Calculated properties

| crystal | space group | theory | net magnetization [Bohr magnetons per atom] |
|---|---|---|---|
| Ce5AsS4 | #139 | r2SCAN meta-GGA | 0.36 |